Calculated properties

1. (001)-oriented orthorhombic CdPb₂Te₃ surface (Immm, No. 71), t_film = 13.2 Å: r²SCAN computed band gap 0.8 eV
2. HfZr2O (Pnna), neutral Zr interstitial, 32-atom cell, from the pure elements: MACE-MPA-0 (machine-learned potential) formation energy 3.5 eV